r2SCAN run on cubic CoGeMnZr [F-43m], (001) in-plane biaxial strain of -3% finished: strain energy = 29.98 meV per atom, average in-plane stress (tensile positive) = -12.16 GPa
SevenNet-0 (machine-learned potential) run on trigonal CdPbS3Sn [P3m1], (0001) in-plane biaxial strain of -0.75% (remark: without LO-TO splitting) finished: maximum zone-center phonon frequency (no LO-TO splitting) = 250 cm^-1
PET-OMat-S (machine-learned potential) run on trigonal CoCu8Ni3 [P-3m1] finished: elastic constant C44 = 53.51 GPa, highest Gamma-point phonon wavenumber of the calculated cell = 268.5 cm^-1, mixing energy relative to NiCu2 and CoCu2 in the P-3m1 structure = 11.59 meV per atom, polycrystalline Poisson's ratio ν (Hill average) = 0.321, polycrystalline longitudinal sound velocity = 5.242 km/s, polycrystalline shear wave velocity = 2.694 km/s
PBEsol run on rhombohedral As4In7Sb3 [R3m] (remark: doubtful; metallic, and in good metals electrons carry most of the heat; the lattice part leaves out scattering by electrons, so may be too high) finished: c-axis component of the lattice thermal conductivity tensor at 300 K = 6.359 W/mK
N12 run on Pt3ZnGa2 [P4/mmm] finished: volume per atom = 14.5 Å^3/atom
HSE06 run on hexagonal AuBaO2 [P63/mmc], under +3.38% shear between [0001] and [11-20] (remark: doubtful: the cell isn't fully relaxed; without LO-TO splitting) finished: maximum zone-center phonon frequency (no LO-TO splitting) = 770 cm^-1
PET-OMAD-S (machine-learned potential) run on ScPtBi [F-43m] finished: bulk elastic modulus = 104 GPa
SG4 run on cubic Ru2ScZr [Fm-3m] finished: volume per atom = 16.4 Å^3/atom
vdW-DF3-opt1 run on orthorhombic AsI2O4Pb2Sb [Amm2] finished: volume per atom = 21.0 Å^3/atom
MS2 run on rhombohedral Br6Li2RbSb [R-3], (0001) in-plane biaxial strain of -1.6% finished: strain energy = 2.077 meV per atom, average in-plane stress (tensile positive) = -0.596 GPa
MACE-MPA-0 (machine-learned potential) run on orthorhombic C2CaNi [Amm2] (remark: without LO-TO splitting) finished: maximum zone-center phonon frequency (no LO-TO splitting) = 1510 cm^-1
r2SCAN run on B27 titanium monosilicide, (001) in-plane biaxial strain of -0.5% finished: average DOS within approximately ±0.2 eV of the Fermi level = 0.276 states/eV per atom, strain energy = 0.816 meV per atom, average in-plane stress (tensile positive) = -1.713 GPa